Computed values

CaMgSr2 (Imm2) | r²SCAN | Mg quadrupolar coupling constant CQ (absolute value): 2.07 MHz | highest NQR transition frequency for Mg: 0.619 MHz
O2RbYb (R-3m) | r²SCAN | CBM effective mass: 14.00 m_e
Ga5La2Pt3 (Ibam) | r²SCAN | N(EF) with SOC: 0.49 per eV per atom
AgCu7 (C2/m) | r²SCAN | interband part of Im ε(ω) at a photon energy of 0.5 eV: 11 | interband part of Im ε(ω) at a photon energy of 0.75 eV: 2.9 | interband part of Im ε(ω) at a photon energy of 1 eV: 1.3 | interband part of Im ε(ω) at a photon energy of 1.25 eV: 0.64 | interband part of Im ε(ω) at a photon energy of 1.5 eV: 0.43 | interband part of Im ε(ω) at a photon energy of 2 eV: 6.9
Ge2LaNi9 (I41/amd) | r²SCAN | N_5d(EF) of La in states/(eV·La atom): 0.24 | N_4f(EF) of La in states/(eV·La atom): 0.039 | N_3d(EF) of Ni in states/(eV·Ni atom): 0.61 | N_4s(EF) of Ge in states/(eV·Ge atom): 0.055 | N_4p(EF) of Ge in states/(eV·Ge atom): 0.16
Sr2Cu2ZrS5 (C2/m) | r²SCAN | B/G: 1.82 | longitudinal speed of sound: 4.94 km s⁻¹ | transverse sound velocity: 2.78 km s⁻¹ | Debye velocity: 3.09 km s⁻¹ | Debye characteristic temperature: 336 K | glass limit of κ_lat: 0.78 W/mK
BaK2O7Pa2 (I4/mmm) | r²SCAN | 5f-projected electron count per Pa site in the occupied bands: 1.5 | mean energy of the filled protactinium 5f states measured from the valence band edge: -1.67 eV | 2p-projected electron count per O site in the occupied bands: 4.8 | mean energy of the filled oxygen 2p states measured from the valence band edge: -1.88 eV
Cu2NiO24P6V3 (P1) | HSE | size of the largest magnetic moment inside any nickel atomic sphere: 1.73 Bohr magnetons | size of the largest magnetic moment inside any copper atomic sphere: 0.82 Bohr magnetons | size of the largest magnetic moment inside any vanadium atomic sphere: 0.80 Bohr magnetons
Cu3GeTe4 (Pmn21) | r²SCAN+rVV10 | worst-axis resistivity scaling figure of merit ρ0 × λ: 41.7 ×10⁻¹⁶ Ω m²
tolovkite (IrSbS) (P213) | r²SCAN | bulk modulus B0: 151 GPa
Sr2Ca3Au2 (C2/m) | r²SCAN | 5d-projected electron count per Au site in the occupied bands: 9.9 | DOS-weighted average of E − EF over occupied Au 5d states: -4.80 eV
La2O6PdZn (R-3) | r²SCAN | bulk modulus B0: 166 GPa